Calculations on B4Ir2Rh3Sr2 (Fmmm) with r²SCAN yield a plasma energy ħω_p of 3.29 eV, an rms Fermi velocity ⟨v_F²⟩^(1/2) of 4.17 ×10⁵ m/s, a ρ·λ of 21.4 ×10⁻¹⁶ Ω m², a minimum plasma frequency of 3.01 eV, a highest plasma frequency ωp in any direction of 3.58 eV and a figure of merit ρλ along the optimal transport axis of 19.2 ×10⁻¹⁶ Ω m².